Calculations on Cu2CdSnTeS3 (space group Cm, monoclinic) with r2SCAN meta-GGA yield a theoretical minimum vertical gap between the valence and conduction bands of 0.17 eV. Calculations on ScGaO3 (space group C2/m, monoclinic) with r2SCAN meta-GGA yield a formation energy of -2.97 eV/atom. Calculations on a Ne interstitial in Mo4N3 (space group Imm2, orthorhombic) with r2SCAN meta-GGA yield a change in total magnetization of the cell upon insertion of one Ne atom of 0.00 μ_B. Calculations on Hg2CdSeS2 (space group I-4m2, tetragonal) with r²SCAN+rVV10 yield a theoretical Eg of 0.09 eV. Calculations on Ag2HgGeTe3Se (space group Cm, monoclinic) with r²SCAN+rVV10 yield a compression modulus of 38 GPa. Calculations on a (10-12) slab of TiTaB4 (space group P6/mmm, hexagonal) with RPBE yield a H adsorption energy (RPBE) of -0.63 eV. Calculations on PdGeS (space group Pca21) with r²SCAN+rVV10 yield a formation energy of -0.51 eV/atom. Calculations on Sc4Fe3Ga16 (space group P4/mmm) with r2SCAN meta-GGA yield a total magnetic moment per atom of 0.00 Bohr magnetons per atom. Calculations on a (110) slab of γ-TiAl with r²SCAN+rVV10 yield a work function φ of 4.05 eV. Calculations on Zr4SnC2 (space group Cmcm, orthorhombic) with r2SCAN meta-GGA yield an elastic shear modulus of 92 GPa and a Young's modulus of 231 GPa. Calculations on Zn2SeS (space group I-42d, tetragonal) with r2SCAN meta-GGA yield a V/N of 21.1 Å3/atom. Calculations on Gd4N2Se3 (space group C2/m, monoclinic) with HSE06 hybrid DFT yield a theoretical minimum vertical gap between the valence and conduction bands of 2.24 eV. With r²SCAN+U, we obtain for K3MnO3 (space group P21/c, monoclinic) a maximum atomic magnetic moment μ_max of 3.11 μ_B, a magnetic polarization J of 0.00 T and an energy of the lowest non-ferromagnetic order relative to the ferromagnetic state of -28 meV per magnetic atom. Calculations on HfSi2O6 (space group C2/c) with DD-r²SCANH with spin-orbit coupling yield a theoretical Eg of 9.51 eV. With r2SCAN meta-GGA, we obtain for Mn2ScO5 (space group Cmcm, orthorhombic) a V/N of 11.4 Å3/atom. With RPBE, we obtain for a (101) slab of ZrIrSi (space group Pnma, orthorhombic) a H adsorption energy (RPBE) of -0.761 eV. With r²SCAN+rVV10, we obtain for Tl3AsSe3 (space group R3m, rhombohedral) an elastic shear modulus of 8 GPa and a Young's modulus of 21 GPa. With r2SCAN meta-GGA, we obtain for a (10-11) slab of Mn2Al5 (space group P63/mmc, hexagonal) a surface formation energy of 1.59 J/m². Calculations on Ga7Ta8ReF48 (space group P1, triclinic) with r2SCAN meta-GGA (remark: the magnetic order is undecided) yield a maximum atomic magnetic moment μ_max of 2.23 μ_B, a magnetic polarization J of 0.04 T and an energy of the lowest non-ferromagnetic order relative to the ferromagnetic state of 0.0 meV per magnetic atom. With r2SCAN meta-GGA, we obtain for a (112) slab of UVC2 (space group Pnma, orthorhombic) a surface formation energy of 2.39 J/m². Calculations on AgMgGaSe3 (space group C2221, orthorhombic) with r2SCAN meta-GGA yield a V/N of 25.3 Å3/atom. With BEEF-vdW, on RPBE's structures, we obtain for the (010) surface of HfZr7 (space group Immm) a BEEF-vdW-computed energy of adsorption for CO of -3.35 eV. Calculations on a (0001) slab of Mn3Co4Si (space group R-3m, rhombohedral) with r2SCAN meta-GGA yield a surface formation energy of 2.59 J/m². With an optimally tuned hybrid with spin-orbit coupling, we obtain for Ag2CdSiSeS3 (space group Pmn21, orthorhombic) a theoretical Eg of 2.38 eV.